First-principles data

Within DFT-PBEsol, NiPd7Cu2 in Amm2 is found to have an energy of mixing from Pd4Cu and Ni4Cu in the I4/mmm structure of 9.172 meV/atom, a Poisson's ratio (Hill average) of 0.358, a longitudinal speed of sound in a polycrystal of 4.948 km/s, a transverse speed of sound in a polycrystal of 2.326 km/s and an elastic Debye temperature of 326.6 K.